According to PBEsol, SnGeSTe in Pm (+1% equibiaxial strain in (100)) has a distance from tin to the furthest atom in its first coordination sphere of 3.262 Å and an out-of-plane strain normal to (100) of -0.772 %.
At the PET-MAD-S 1.6+D3(BJ) (machine-learned potential) level, FrGaS2 in C2/c shows a bulk modulus B_0 of 19 GPa.
At the PBEsol level, BaNi₃Ga₂ in P6/mmm shows a D_calc of 7.804 g/cm³, a mean NN distance of 2.564 Å, a lattice parameter along the a axis of 5.444 Å, a c lattice constant of 3.755 Å and a Ni-site bond length averaged over the 8 nearest neighbours of 2.585 Å.
At the SevenNet-l3i5 (machine-learned potential) level, Sr₂YAlAg₂Se₆ in Cm shows a Hill-averaged shear modulus G_H of 20.62 GPa, a Hill Young's modulus E_H of 54.48 GPa, a VRH Poisson's ratio of 0.321, a polycrystalline longitudinal sound velocity of 3.804 km s⁻¹, a v_t (polycrystal) of 1.953 km s⁻¹ and an elastic Debye temperature θ_D of 222.4 K.